According to r2SCAN+rVV10, a C atom (in C3H9Si; bonded to 3 H and Si; C-Si 1.91 Å) of the adsorbed product of the step SiMe3(NMe2) → SiMe3* + NMe2* on clean GaN(10-10) (adsorbed at an areal density of 1.01/nm²) (remark: the product may have lower forms) has a bonded C–H distance of 1.10 angstrom and a height z (z = 0 at the top heavy atom of the adsorbate-free surface) of 2.1 angstrom.
According to optB88-vdW//PBE0-D3(BJ), the gas-phase reaction Al(CH3CH2CH2CH2)(CH3)2 → Al(C2H5)(CH3)2 + C2H4 (remark: the same calculation in ωB97M-V missed its lab check on main-group barriers) has an activation enthalpy at 298 K (one step) of 139.4 kJ/mol.
At the r2SCAN level, a hydrogen interstitial defect complexed with the oxygen vacancy in m-zirconium dioxide (defect charge +1, O site with CN = 3, C1 point symmetry) (remark: the H fills the vacancy) shows a mean H–Zr distance (defect H to 3 Zr neighbours) of 2.171 angstrom and a total spin magnetic moment of 0 Bohr magnetons.
At the ωB97X-D3(BJ) level, the gas-phase silylation TS for TaBr5 + SiH4 → Ta(SiH3)Br4 + HBr (singlet pathway) shows an interatomic distance R(Ta-Br) of the cleaving bond of 3.07 angstrom, a Mayer bond order for the Ta-Br bond being cleaved of 0.35, an interatomic distance R(H-Si) of the cleaving bond of 2.12 angstrom, a Mayer bond order for the H-Si bond being cleaved of 0.06, a r_Ta–Si (forming bond) of 2.67 angstrom and a MBO of the forming Ta–Si bond of 0.91.
According to PBEsol, the amorphous phase of Rh80B20 (quenched from the melt) (remark: a learned potential made the glass) has a DOS at the Fermi level of 1.2 states/(eV atom).
At the r2SCAN level, an H atom (of a hydroxyl; nearest O at 1.002 and 1.51 Å; its O has In at 2.13 Å (which has 6 O), Zn at 2.29 Å (5 O), In at 2.35 Å (6 O)) at interstitial H (charge -1; as a hydroxyl; nearest metals Ga at 2.4 Å, Zn at 2.6 Å, Ga at 2.6 Å, In at 2.7 Å and In at 2.9 Å) in amorphous InGaZnO4 (cooled at 3 K/ps) (remark: such values missed their lab check, which had only other elements; a learned potential made the glass; metals trap two of the electrons, and in HSE06 such forms are almost never as stable as charge +1; includes a lasting rearrangement of the glass) shows a ²H quadrupole coupling constant C_Q of 0.179 MHz and an EFG asymmetry parameter η of 0.05.
At the binary-encounter-Bethe (BEB) theory on Hartree-Fock orbitals with an ωB97M-V threshold level, gaseous PhSH (name: benzenethiol) (remark: not checked against measurements) shows a total ionization cross section at an incident electron energy of 70 eV of 16.2 Å², a total ionization cross section at an incident electron energy of 100 eV of 15.6 Å², a total ionization cross section at an incident electron energy of 200 eV of 12.2 Å², a total ionization cross section at an incident electron energy of 500 eV of 7.08 Å² and a total ionization cross section at an incident electron energy of 1000 eV of 4.27 Å².
At the HSE06 level, a gold interstitial defect in m-hafnia (N↑ − N↓ equivalent to 1 μB at q = +2 and 0 μB at q = +1) (remark: one charge is never the lowest (negative U); one vibration describes it poorly; such values missed their lab check) shows a Huang–Rhys factor on the q = +2 potential energy surface, starting from the q = +1 structure of 130, an effective phonon energy ħΩ in charge state +2, along the +2/+1 configuration coordinate of 12 meV, a Huang–Rhys factor on the q = +1 potential energy surface, starting from the q = +2 structure of 120, an effective phonon energy ħΩ in charge state +1, along the +2/+1 configuration coordinate of 12 meV and a PL FWHM (0 K, electron capture, initial charge +2) of 0.38 eV.
According to r2SCAN+rVV10//rev-vdW-DF2, BHOC(CF3)(CHC(CF3)(O))* → BOC(CF3)(CHC(CF3)(O))* + H* on Ru(0001) (remark: not checked against measurements) has a reaction energy with each species adsorbed separately of -0.06 eV.
According to HSE06 on r2SCAN+rVV10 geometries, polar orthorhombic (Pca21) Hf0.5Zr0.5O2 with Al on 6.25% of the cation sites and compensating vacancies on 1.56% of the O sites ((111) film at -2% biaxial strain, one quasi-random Hf15Zr15Al2O63 cell) (remark: not checked against measurements; the polar phase is strongly distorted) has a calculated energy gap (counting any defect levels) of 5.3 eV.
At the r2SCAN+rVV10 level, the removal of one surface atom as GaCl3(g) on hydroxylated β-Ga2O3(010) (5.8 terminal and 5.8 bridging OH/nm²) after adsorption of 5.8 HCl/nm² (surface unit cell of 1.37 nm²) (remark: not checked against measurements; a rebuilt layer, which a real surface needn't reach; an upper bound) shows a minimum removal energy over the sites sampled, any ligands coming from the surface of 2.45 eV.
According to PBEsol, a substitutional arsenic impurity at the gallium site in GaP (gallium phosphide) (defect charge of +2) has a distance between As and its 4 nearest P neighbours of 2.37 angstrom and a stretching force constant between arsenic and each of its 4 nearest phosphorus atoms of 5.7 eV/Å².